Calculated properties

rev-vdW-DF2 predicts that the step Zr(C2H5)Br3* + H* -> ZrBr3* + C2H6* over Al-terminated D0₂₃ ZrAl3(110) has a Zr-C distance in the transition state (breaking bond) of 2.44 Å, a C-H distance in the transition state (forming bond) of 1.51 Å, a magnitude of the transition state's imaginary frequency (rigid slab) of 905 cm-1, a net Bader charge on the adsorbate in the transition state of -1.32 e and a zero-point correction to the forward barrier of 0.00 eV.